| formula | symmetry | system | functional | remark | result |
|---|---|---|---|---|---|
| hydroxylated m-HfO2(-111) with terminal and bridging OH coverages of 2.3 and 2.3 nm⁻² | - | N atom (bonded to 2 C and Hf, and to Hf of the surface) of intact adsorbed HfCp(NMe2)3, adsorbed at a surface density of 0.76 × 10¹⁴ per cm² | r²SCAN ΔSCF on r²SCAN+rVV10 geometries | not checked against measurements | core-level N 1s binding-energy shift (relative to N bonded to 2 C and Hf in gaseous HfCp(NMe2)3, a mean over 3 such atoms) 0.67 eV; initial-state part of the N 1s shift (relative to N bonded to 2 C and Hf in gaseous HfCp(NMe2)3, a mean over 3 such atoms) 1.69 eV; final-state (screening) part of the N 1s shift (relative to N bonded to 2 C and Hf in gaseous HfCp(NMe2)3, a mean over 3 such atoms) -1.02 eV |
| α-cristobalite SiO2(101) with 4.9 single Si-OH groups per nm² | - | reaction O-AlMeCl* + OH → O-AlCl(OH)* + Me (ligand's substitution by a radical; following O-H* + AlMe2Cl → O-AlMeCl* + CH4; the grafted Al is bonded to one O and one OH of the surface), 1.63 nm² simulation cell | HSE06-D3(BJ)//r²SCAN+rVV10 | not checked against measurements; the surface has already gained unpaired spins | adsorption energy before reaction (negative if bound) -1.44 eV |
| w-InN | - | substitutional Zr impurity at the In site, q = +1, defect density 1×10²⁰ cm⁻³, without phonon-carrier scattering, orientational average | HSE06 (partly with r²SCAN force constants) + T-matrix and Boltzmann transport | the same calculation in r2SCAN missed its lab check on dopants that give free carriers; the defect's scattering is probably a little low | lattice thermal conductivity at 300 K (free paths limited by boundaries to 20 nm) 11.5 W/(m K); lattice thermal conductivity at 300 K (free paths limited by boundaries to 100 nm) 28.3 W/(m K); lattice thermal conductivity at 300 K (free paths limited by boundaries to 1000 nm) 58.5 W/(m K) |
| amorphous phase of In-Ga-Zn-O with 2:3:1 cation stoichiometry | - | Ga atom (neighbours O at 1.88, 1.96, 1.97 and 1.98 Å; H at 1.66 Å; nearest metal Zn at 2.91 Å; 1.66 Å from the defect) at an O vacancy holding one H (charge +1; as H on metal; the missing O was bonded to 1 In, 2 Ga and 1 Zn; nearest metals Ga at 2.0 Å, Zn at 2.1 Å, In at 2.3 Å, Ga at 2.4 Å and Ga at 3.4 Å) | r²SCAN | not checked against measurements; a learned potential made the glass; includes a lasting rearrangement of the glass; without the cell's charged background, about 0.2 eV higher per unit of positive charge; with the core hole its sign may differ | initial-state Ga 1s binding-energy shift (relative to its element's mean in the defect-free film) 0.23 eV; initial-state Ga 1s binding-energy shift (relative to the same atom without the defect) -0.01 eV |
| bond scission in adsorbed CH3CH yielding CH3C* + H* on the Ni/Si termination of NiSi(010) (Miller indices for b < a < c) | - | - | r²SCAN+rVV10//rev-vdW-DF2 | the same calculation in rev-vdW-DF2 missed its lab check | activation barrier from the adsorbed reactant 0.89 eV |
| a-In-Zn-O (cation ratio In:Zn = 5:1) | - | O atom (of those within 4 Å) whose 1s level changes most at an O vacancy (charge 0) | LAK with a full core hole on r²SCAN geometries | such values missed their lab check; a learned potential made the glass; most sites may ionize in a larger cell; some sites aren't minima in HSE06; some sites include a lasting rearrangement of the glass | shift of the onset of the O K-edge absorption (relative to the same atom without the defect, highest of 21 sites) 0.06 eV; scatter (1σ) of the shift of the onset of the O K-edge absorption (over 21 sites) 0.17 eV; shift of the onset of the O K-edge absorption (relative to the same atom without the defect, mean over the 3 sites where it's bonded to 2 In and 2 Zn) -0.11 eV; shift of the onset of the O K-edge absorption (relative to the same atom without the defect, mean over the 4 sites where it's bonded to 3 In) -0.22 eV; shift of the onset of the O K-edge absorption (relative to the same atom without the defect, mean over the 8 sites where it's bonded to 3 In and 1 Zn) -0.22 eV; shift of the onset of the O K-edge absorption (relative to the same atom without the defect, mean over the 4 sites where it's bonded to 4 In) -0.37 eV |
| 4H-SiC | P6_3mc | complex of a substitutional Sc impurity at the Si site and a C vacancy, 4H polytype, charge -1, on the C site with 4 Si at 1.88 to 1.90 Å and the Si site with 4 C at 1.88 to 1.89 Å, atom: C with 3 Si at 1.82 to 1.84 Å and 1 Sc at 2.15 Å, 2.1 Å from the defect | r²SCAN | the ground state's spin is unsure; the vacancy's electrons may be shared out unevenly | Bader charge of C (ground state) -2.62 e; change in the Bader charge of C (from the perfect crystal) 0.11 e |
| one Ti interstitial in carbon-doped oxide (SiCOH) with one in four bridges being CH2 | - | ground-state site in each structural model, averaged over models | HSE06 on r²SCAN geometries | not checked against measurements; the glass is a bond-switching model | transition level above valence band (+3/+2) 0.03 eV; transition level above valence band (+2/+1) 2.46 eV; transition level above valence band (+1/0) 3.84 eV |
| polar orthorhombic (Pca21) ZrO2 with Eu on 12.5% of the cation sites and compensating vacancies on 3.12% of the O sites | - | stress-free, one quasi-random Zr28Eu4O62 cell | GGA-PBEsol | not checked against measurements; a more distorted form of the stress-free polar phase is lower | mean optical permittivity 5.32 |
| gas-phase ion-pair formation e⁻ + Ta(NtBu)(NMe2) → Ta(NtBu)⁻ + NMe2⁺ (rearranged) + e⁻ | - | - | r²SCAN-D4//ωB97X-D3(BJ) | not checked against measurements | thermochemical threshold energy at 0 K 9.12 eV |
| SiH2N(CH3)2 + CHF3 abstraction channel of the gas-phase SiH3N(CH3)2 + CF3 reaction | - | - | transition-state theory with Eckart tunneling on PW6B95-D3(BJ)//ωB97X-D3(BJ) | - | log10 of the rate constant in cm³ molecule⁻¹ s⁻¹ (100 °C, high-pressure limit) -14.6; log10 of the rate constant in cm³ molecule⁻¹ s⁻¹ (200 °C, high-pressure limit) -14.5; log10 of the rate constant in cm³ molecule⁻¹ s⁻¹ (300 °C, high-pressure limit) -14.4; log10 of the rate constant in cm³ molecule⁻¹ s⁻¹ (400 °C, high-pressure limit) -14.3 |
| α-Al2O3 | R-3c | complex of a substitutional La impurity at the Al site and a substitutional Si impurity at the Al site, charge 0, spin 1/2, about C1 symmetry, nucleus: Si with 3 O at 1.69 to 1.72 Å, part of the defect and with the most spin | HSE | this charge is never the stable one; the isotropic part lacks core polarization | principal ²⁹Si hyperfine value (smallest in size) -2090 MHz; principal ²⁹Si hyperfine value (middle in size) -2093 MHz; principal ²⁹Si hyperfine value (largest in size) -2242 MHz |